Task: estimate the r²SCAN molecular dynamics result for the recoil ejection of Br from the surface of initially bare Cu(111), then modified (added Br: 4.6 per nm²) (kick along the outward normal to the Br atom, which has 3 Br-Cu bonds to the surface and lies 0.01 Å below the highest atom, 0.66 nm² cell at 0 K) (remark: not checked against measurements).
Answer: estimated residual outward kinetic energy of Br after escape, for a recoil energy of 3.613 eV 0.17 eV and estimated residual outward kinetic energy of Br after escape, for a recoil energy of 4.843 eV 1.44 eV

Task: estimate the r²SCAN molecular dynamics result for the recoil ejection of Br from the surface of Si(100)(2×1) with H–Si–Si–H dimers after replacement of H by Br to a coverage of 0.8 × 10¹⁴ atoms/cm² (outward normal impulse on an outermost bromine atom bound to 1 surface silicon atom, 1.18 nm² simulation cell at 0 K) (remark: not checked against measurements).
Answer: estimated residual outward kinetic energy of Br after escape, for a recoil energy of 4.922 eV 0.16 eV and estimated residual outward kinetic energy of Br after escape, for a recoil energy of 5.432 eV 0.84 eV